| crystal | symmetry | functional | bulk modulus K [GPa] | experiment |
|---|---|---|---|---|
| Zr₄Co₂In₄Ga | P2/m | DFT-r2SCAN | 104 | - |
| Ruddlesden-Popper Sr₃Fe₂O₆ | - | r2SCAN+U | 122 | - |
| Gd4Ga2O9 | P21/c | DFT-r2SCAN | 117 | - |
| MnCo₅ | Cmmm | DFT-r2SCAN | 185 | - |
| breyite (CaSiO3) | P-1 | DFT-r2SCAN | 83 | CaSiO3 (perovskite, Pm-3m): bulk modulus 232 GPa (298 K, isothermal) |
| CuNiGe₂O₆ | P1̄ | DFT-r2SCAN | 115 | - |
| HoTiO₃Cl | C2/m | r2SCAN+rVV10 | 110 | - |
| D019 Mn₃Ga | - | DFT-r2SCAN | 86 | - |
| NaInSn₂ | P2₁2₁2₁ | DFT-r2SCAN | 35 | - |
| LuAs₃O₉ | Cc | r2SCAN+rVV10 | 34 | - |
| LiAlGeSe₄ | I4̄ | r2SCAN+rVV10 | 32 | - |
| La₂NiCu₃ | Imm2 | DFT-r2SCAN | 77 | - |
| Pd₅InAs | P4/mmm | r2SCAN+rVV10 | 170 | - |
| Y₂GaGe₂ | Immm | DFT-r2SCAN | 80 | - |
| antiperovskite Y₃TlC | Pm3̄m | DFT-r2SCAN | 83 | - |
| Ni3Zn | I4/mmm | DFT-r2SCAN | 192 | - |